Simulation summary

Calculations on ZrTaAg₈ in Cmmm with MACE-MPA-0 (machine-learned potential) yield a lowest optical phonon at the zone centre (negative if imaginary) of 56.83 cm⁻¹.
With DFT-PBEsol, we obtain for ScAuSn in Pnma a lowest optical phonon at the zone centre (negative if imaginary) of 27.20 cm⁻¹.
With PET-OMat-S (machine-learned potential), we obtain for Cu₄CdHgCl₈ in Amm2 a lowest optical phonon at the zone centre (negative if imaginary) of 20.52 cm⁻¹.
Measurements on CO2 (cubic) find a refractive index of 1.4 (at 589 nm, solid CO2). With DFT-r2SCAN, we obtain for CO₂ in P2₁/c a lowest optical phonon at the zone centre (negative if imaginary) of -213.8 cm⁻¹, a mean electronic relative permittivity of 3.279 and a long-wavelength refractive index (mean over directions) of 1.811.
With PET-OMat-S (machine-learned potential), we obtain for CuNi₂IO₆ in R3 a lowest optical phonon at the zone centre (negative if imaginary) of 127.3 cm⁻¹.
With DFT (LDA), we obtain for Nb2Co4Pt3 in P-3m1 (remark: doubtful) a lowest optical phonon at the zone centre (negative if imaginary) of -100.8 cm⁻¹.
With DFT-PBEsol, we obtain for ScAgCuAl in F-43m a lowest optical phonon at the zone centre (negative if imaginary) of 106.8 cm⁻¹.
Calculations on Cd2HgS2Te in Imm2 with Stillinger-Weber (force field) yield a lowest optical phonon at the zone centre (negative if imaginary) of 67.57 cm⁻¹.
Calculations on Ta5Au3 in P4/mmm with DFT-r2SCAN yield a lowest optical phonon at the zone centre (negative if imaginary) of 37.13 cm⁻¹.
Calculations on Sr₂Ca₃Ni₂ in C2/m with DFT-PBEsol yield a lowest optical phonon at the zone centre (negative if imaginary) of 70.56 cm⁻¹.
Calculations on InSbS₃Se in P1 with PET-OMat-S (machine-learned potential) yield a lowest optical phonon at the zone centre (negative if imaginary) of 46.57 cm⁻¹.
Calculations on BaAg₂Sn₃ in P6/mmm with DFT-PBEsol yield a lowest optical phonon at the zone centre (negative if imaginary) of 33.04 cm⁻¹.
With PET-OMat-S+D3(BJ) (machine-learned potential), we obtain for C₈H₆F₃NO in P1̄ (at 1.5 GPa) a lowest optical phonon at the zone centre (negative if imaginary) of 53.23 cm⁻¹.
With PET-OMat-S (machine-learned potential), we obtain for Zr₂V₃Cr in R3̄m a lowest optical phonon at the zone centre (negative if imaginary) of 154.2 cm⁻¹.
With PET-OMat-S (machine-learned potential), we obtain for VGa12 in Im-3 a lowest optical phonon at the zone centre (negative if imaginary) of 55.66 cm⁻¹.
With DFT-r2SCAN, we obtain for PuRh₃ in Pm3̄m (+1.2% biaxial strain in the (111) plane) a lowest optical phonon at the zone centre (negative if imaginary) of 122.9 cm⁻¹.
With MACE-MPA-0 (machine-learned potential), we obtain for Cu₂CrGeSe₄ in Pmn2₁ a lowest optical phonon at the zone centre (negative if imaginary) of 27.50 cm⁻¹.
Calculations on LaAlGeN₂O₂ in P3m1 with MACE-MPA-0 (machine-learned potential) yield a lowest optical phonon at the zone centre (negative if imaginary) of -128.7 cm⁻¹.
With DFT-PBEsol, we obtain for NaTiSe₄ in P2₁/c (+1% biaxial strain in the (010) plane) a lowest optical phonon at the zone centre (negative if imaginary) of 31.35 cm⁻¹.
Calculations on Sr₃MnO in Pm3̄m with DFT-PBEsol yield a lowest optical phonon at the zone centre (negative if imaginary) of 83.29 cm⁻¹.
With SevenNet-l3i5 (machine-learned potential), we obtain for V₂C in P3̄m1 (on the lattice of Ta2C) a lowest optical phonon at the zone centre (negative if imaginary) of 185.1 cm⁻¹.
With DFT-r2SCAN, we obtain for V₄Fe₇RhSi₄ in P4̄3m (remark: doubtful) a lowest optical phonon at the zone centre (negative if imaginary) of -391.7 cm⁻¹.
With PET-MAD-S 1.6 (machine-learned potential), we obtain for Cu₃AsTe₄ in Pmn2₁ a lowest optical phonon at the zone centre (negative if imaginary) of 39.46 cm⁻¹.
Calculations on ZnSnO₃ in P4/mbm with DFT-PBEsol yield a lowest optical phonon at the zone centre (negative if imaginary) of -195.1 cm⁻¹, an onset of strong absorption (10 per μm) of 2.866 eV, a reflectance at 589 nm of 17.68 %, a refractive index at 589 nm of 2.423, an extinction coefficient at 589 nm of 0.238 and a refractive index at 193 nm of 2.377.
With PET-OMat-S (machine-learned potential), we obtain for NaLaIn₂I₆ in R3 a lowest optical phonon at the zone centre (negative if imaginary) of 28.88 cm⁻¹.
With DFT-r2SCAN, we obtain for Cr4Cd2CAs in P-3m1 (remark: not the ground state; doubtful) a lowest optical phonon at the zone centre (negative if imaginary) of 57.88 cm⁻¹.
Calculations on CdS in P6₃mc (started as P63mc) with DFT-PBEsol yield a lowest optical phonon at the zone centre (negative if imaginary) of 36.66 cm⁻¹.
Calculations on Nb2Ti2BiSb in I4mm with DFT-PBEsol yield a lowest optical phonon at the zone centre (negative if imaginary) of 80.17 cm⁻¹.
With PET-MAD-S 1.6 (machine-learned potential), we obtain for BaIrGe in P4/nmm a lowest optical phonon at the zone centre (negative if imaginary) of 62.82 cm⁻¹.
Calculations on Lu2AsTe in P63/mmc with DFT-PBEsol yield a lowest optical phonon at the zone centre (negative if imaginary) of 58.14 cm⁻¹.
With PET-OMat-S (machine-learned potential), we obtain for PdCu2Si in I-4m2 a lowest optical phonon at the zone centre (negative if imaginary) of 66.38 cm⁻¹.
Calculations on Hg₂CdSTe₂ in I4̄m2 with DFT-PBEsol yield a lowest optical phonon at the zone centre (negative if imaginary) of 18.55 cm⁻¹.